{"compound": "cubic BP", "system": "Pt_i, with the pure elements as reservoirs", "method": "r2SCAN with HSE06 band edges", "remark": "a lower state may be missing; not checked against measurements", "defect formation energy at mid-gap [eV]": 6.66, "lowest-formation-energy charge state at midgap [e]": 0.00}
{"compound": "amorphous In-Ga-Zn oxide (In:Ga:Zn = 2:3:1)", "system": "H atom (of a hydroxyl; nearest O at 0.970 and 1.99 Å; its O has Zn at 1.96 Å (which has 4 O), Zn at 2.13 Å (5 O)) at interstitial H (charge -1; as a hydroxyl; nearest metals Zn at 2.3 Å, Zn at 2.4 Å, Ga at 2.5 Å, Ga at 2.6 Å and Zn at 2.7 Å)", "method": "HSE06 on r2SCAN geometries", "remark": "such values missed their lab check, which had only other elements; a learned potential made the glass; metals trap two of the electrons, and in HSE06 such forms are almost never as stable as charge +1", "nuclear quadrupole coupling constant C_Q of ²H [MHz]": 0.285, "electric field gradient asymmetry parameter": 0.05}
{"compound": "dissociation of adsorbed H2 into 2 H adatoms on Mo(321) with C6H6 preadsorbed at 1.8 nm⁻²", "system": "1.67 nm² cell", "method": "harmonic transition-state theory on rev-vdW-DF2", "remark": "this method missed its lab check on clean surfaces' barriers", "base-10 logarithm of the per-site reverse rate constant in s⁻¹ at 300 °C and unit coverages": 3.1, "log10 γ (reaction probability per gas-phase collision with the surface, no blocking by the layer, 300 °C)": -0.1}
{"compound": "BPSG dielectric containing three boron and two phosphorus atoms per 14 silicon atoms (represented by Si28B6P4O75)", "system": "reaction B-O + CH3OH → B-OCH3 + H-O of one molecule with one B-O bond, at one 1.37 Å bond picked for a low transition state, with the attacked B bonded to 3 O, and the leaving O to 1 B and 1 Si at an angle of 125° to the bond", "method": "r2SCAN+rVV10", "remark": "barely checked against measurements; the glass is a bond-switching model; probably about 0.2 eV too low, to judge by coupled cluster on molecules", "transition-state energy relative to the gas-phase molecule and pristine glass [eV]": 0.49, "E_a (from the molecule's lowest state next to the bond) [eV]": 1.17}
{"compound": "α-In2Se3-type monolayer of AlGaSeTe2 with Te-Al-Se-Ga-Te stacking from the bottom", "system": "the polar form is the one with its fourfold metal below, in a form with the polarity reversed, on its own relaxed lattice", "method": "r2SCAN", "remark": "not checked against measurements; the gap closes away from the polar form, so it's sensitive to the k-mesh; the polar form is unstable", "energy relative to the polar phase [meV per 5-atom cell]": -311.78}
{"compound": "one Pt atom adsorbed on Si(111) with each topmost Si atom capped by a single H", "method": "HSE06//r2SCAN+rVV10", "remark": "the same calculation in r2SCAN+rVV10 missed its lab check on barriers; it lies within the top layers, so is no ordinary adatom; the saddle lies beneath the surface", "minimum activation energy for surface diffusion by hopping [eV]": 0.515}
{"compound": "HfZrO4", "space_group": "Pc", "system": "Ga on Hf's site next to interstitial H, polar orthorhombic phase, Hf and Zr in alternate (001) planes, charge +1, spin 1/2, about C1 symmetry, nucleus: O with 1 Hf at 2.02 Å, 1 Zr at 2.14 Å and 1 O at 2.27 Å, with the most spin", "method": "r2SCAN on HSE06 geometries", "remark": "a lower, rearranged state exists", "¹⁷O NQCC [MHz]": -8.89, "Voronoi spin population of the atom [electrons]": 0.537}
{"compound": "Ta substituting for Cu at the Σ5 (310)[001] symmetric tilt grain boundary in θ-CuAl2", "system": "substituting for Cu on the boundary plane, one solute atom per 0.91 nm²", "method": "r2SCAN", "remark": "not checked against measurements; a lower, rearranged form isn't counted", "impurity segregation energy with respect to a substitutional lattice site in bulk CuAl2 (negative if bound) [eV]": -0.31}
{"compound": "amorphous In-Zn oxide (In:Zn = 1:2)", "system": "O atom (bonded to 1 In and 2 Zn; to 1 In and 3 Zn without the defect; 3.45 Å from the defect) at interstitial H (charge +1; as a hydroxyl; nearest metals Zn at 2.3 Å, In at 2.7 Å, Zn at 2.8 Å, In at 2.9 Å and Zn at 3.0 Å)", "method": "LAK on r2SCAN geometries", "remark": "such values missed their lab check; a learned potential made the glass; includes a lasting rearrangement of the glass", "¹⁷O NMR quadrupolar coupling parameter C_Q [MHz]": 4.65}
{"compound": "Os", "space_group": "P63/mmc", "system": "La on Os's site", "method": "r2SCAN", "remark": "not checked against measurements; may not be converged with the cell's size", "solution energy of La relative to bulk La [eV]": 4.86}
{"compound": "gaseous ScH(tBu)2⁺", "system": "doublet, cation of: bis(tert-butyl)hydridoscandium", "method": "ωB97X-D3(BJ)", "zero-point energy [eV]": 6.651}
{"compound": "interstitial Rh atom in hydrogenated amorphous silicon containing 10 at.% hydrogen", "system": "charge +1, Fermi level at mid-gap, mean over cells' lowest sites", "method": "r2SCAN", "remark": "not checked against measurements; a learned potential made the glass; the glass settled further in some cells", "solution energy relative to bulk Rh [eV]": -1.40, "solution energy relative to a free Rh atom [eV]": -6.81}